Computed values

r2SCAN run on Ta3Sb [Pm-3n] finished: lattice constant a = 5.269 Å [lab value: a = 5.26 Å (A15)]
r2SCAN run on Al [No. 225], freestanding (111) thin film (t = 0.69 nm), thickness: 3 atomic layers, top-side adsorbate: ordered O at 7.3 atoms/nm², temperature: 300 K, transport direction: [1-21] (remark: not checked against measurements) finished: ballistic conductance per width = 6.29 G₀/nm, ballistic conductance per cross-sectional area = 0.706 ×10¹⁵ S/m², ratio to the bulk's ballistic conductance per area = 0.496, ratio to the bulk's conductivity (at the same constant relaxation time) = 0.269, ratio to the clean film's ballistic conductance (along the same crystal direction) = 0.575
PBEsol at r2SCAN's lattice run on 4H-SiC, F–Si defect pair (F_C–Si_C), 4H, q = +3, C1 defect symmetry (remark: the structure may be metastable in r2SCAN) finished: bond length F-Si (the shortest at the defect) = 1.825 Å
r2SCAN with semicore states run on a-InGaZnO4 (low density, 4.75 g/cc), O atom (bonded to 2 In and 1 Zn at 1.91 to 2.19 Å), pristine, quenched model 6 (remark: such values missed their lab check; a learned potential made the glass) finished: quadrupole coupling C_Q of ¹⁷O = 4.12 MHz
HSE06 run on α-Al2O3 [R-3c], Rh on Al's site finished: distance from the Rh atom to its nearest neighbour, O (charge -1) = 2.02 Å, displacement of the Rh atom from the lattice site (charge -1) = 0.03 Å, distance from the Rh atom to its nearest neighbour, O (charge -2) = 2.12 Å, displacement of the Rh atom from the lattice site (charge -2) = 0.08 Å, distance from the Rh atom to its nearest neighbour, O (charge -4) = 1.93 Å, displacement of the Rh atom from the lattice site (charge -4) = 0.97 Å
HSE06+rVV10 on r2SCAN+rVV10 geometries run on Ni single atom on a free-standing 1H-WSe2 monolayer with a single O-for-Se substitution in the top Se layer, as adsorbed, incident from above, supercell with 81 atoms in the sheet finished: highest filled level relative to the vacuum (on the atom's side) = -5.34 eV, lowest empty level relative to the vacuum (on the atom's side) = -3.47 eV
transition-state theory on r2SCAN+rVV10 run on hydroxylated monoclinic HfO2 (001) slab, 7.6 bridging OH per nm², etch step *Hf + *OH + HF(g) → *Hf-F + H2O(g) (HF turning OH into H2O), periodic surface cell, 1.06 nm² in area (remark: not checked against measurements; the barrier may be largely the molecule's release from another site; the products lie above the transition state) finished: log10 of the rate of crossing the barrier in s⁻¹ (from the gas at 1 Torr, per free site, 600 °C) = 4.9, log10 of the rate constant of crossing the barrier in s⁻¹ (from the adsorbed state, 25 °C) = 8.3, log10 of the rate constant of crossing the barrier in s⁻¹ (from the adsorbed state, 250 °C) = 10.2, log10 of the rate constant of crossing the barrier in s⁻¹ (from the adsorbed state, 600 °C) = 11.2
HSE06 on r2SCAN geometries run on a-InZnO (In:Zn = 1:1), O atom (bonded to 2 In and 2 Zn; 2.80 Å from the defect) at interstitial H (charge -1; as H on metal; nearest metals In at 1.8 Å, In at 2.0 Å, In at 2.9 Å, In at 2.9 Å and In at 3.0 Å) (remark: such values missed their lab check; a learned potential made the glass; usually not the lowest form at this charge) finished: quadrupole coupling C_Q of ¹⁷O = -1.34 MHz
HSE06 on r2SCAN geometries run on a-InZnO (In:Zn = 2:1), In atom (bonded to 6 O; 3.79 Å from the defect) at interstitial H (charge +1; as a hydroxyl; nearest metals Zn at 2.3 Å, In at 2.6 Å, In at 2.6 Å, Zn at 2.6 Å and In at 2.9 Å) (remark: such values missed their lab check, which had only other elements; a learned potential made the glass; the sign means little, as η is near 1) finished: quadrupole coupling C_Q of ¹¹⁵In = 132 MHz
r2SCAN+rVV10 run on dried a-SiO2 with strained, exposed Si sites and 1.4 free OH/nm², reaction O-H* + PCl3 → O-PCl2* + HCl, 1.45 nm² of surface per supercell (remark: this method missed its lab check on barriers; one patch of a glass that a learned potential made; the slab has a lower form) finished: activation barrier (from the adsorbed state) = 1.37 eV, transition-state energy (relative to the separated reactants) = 0.78 eV
optB88-vdW//rev-vdW-DF2 run on splitting of CH2C(C)C(CH2)CH2* into CH2CCH2* and CH2CC* on the RuAl(100) surface with aluminum as the outermost layer (remark: not checked against measurements) finished: reaction energy (each species adsorbed separately) = 0.30 eV
PBEsol on r2SCAN geometries run on GaN [No. 186], H_i at the (0001) ESF, q = +1 (remark: not checked against measurements) finished: segregation energy (on the lowest site in or beside the fault, negative if bound, from the side of the polar fault on which the guest's energy is lower) = 0.018 eV
scalar-relativistic Hartree-Fock run on an isolated pair of neutral Sn and Re atoms, lowest electronic state found, head-on collision, by centre-of-mass energy (remark: not checked against measurements; lacks spin-orbit coupling, which matters here) finished: distance of closest approach (at 1 eV) = 2.235 Å, distance of closest approach (at 3 eV) = 2.094 Å, distance of closest approach (at 10 eV) = 1.845 Å, distance of closest approach (at 30 eV) = 1.574 Å, distance of closest approach (at 100 eV) = 1.262 Å
LAK with a full core hole on r2SCAN geometries run on amorphous Ga2O3, O atom (neighbours Ga at 1.82 Å (which has 4 O), Ga at 1.87 Å (5 O), Ga at 1.94 Å (5 O); 3.14 Å from the defect) at an O vacancy (charge +2; the missing O was bonded to 3 Ga; nearest metals Ga at 1.8 Å, Ga at 2.2 Å, Ga at 2.4 Å, Ga at 2.4 Å and Ga at 3.2 Å) (remark: such values missed their lab check; a learned potential made the glass; includes a lasting rearrangement of the glass) finished: shift of the onset of the O K-edge absorption (relative to the same atom without the defect) = 0.62 eV, shift of the centroid of the O K-edge absorption (relative to the same atom without the defect) = 0.56 eV
CCSD(T)//ωB97X-D3(BJ) run on electron-impact fragmentation of Se(CF3)Cl gas into the cation Se(CF3)⁺ and the atomic anion Cl⁻ (remark: not checked against measurements) finished: thermochemical threshold energy at 0 K = 8.98 eV
optB88-vdW//rev-vdW-DF2 run on the reaction RuF* → Ru* + F* on Ru(0001) precovered with 7.9 SiF per nm², 1.02 nm² cell (remark: the same calculation in rev-vdW-DF2 missed its lab check on clean surfaces' barriers; the layer has a lower arrangement that the search missed; the barrier may be too high, as the path starts above the reactants' lowest state; counts from the reactant's rearranged layer; the top may be too high, as its layer is in a higher form than the reactant's; the search may have missed a lower arrangement of the layer; a lower path, on which other bonds change too, may exist) finished: reverse activation barrier from the separately adsorbed products = 1.85 eV, energy of the transition state less that on the clean surface, both relative to the gas = 1.12 eV